First-principles data

Q: What does DFT-r2SCAN give for a Ga atom (bonded to 4 O; 3.76 Å from the defect) at an O vacancy (charge 0; the missing O was bonded to 1 In, 1 Ga and 2 Zn; nearest metals Ga at 1.7 Å, Zn at 1.7 Å, In at 2.6 Å, Zn at 2.8 Å and Ga at 3.7 Å) in amorphous phase of InGaZnO4 (3 K/ps quench) (remark: such values missed their lab check; a learned potential made the glass)?
A: The quadrupole coupling C_Q of ⁷¹Ga is 28.0 MHz and the field-gradient asymmetry η is 0.70.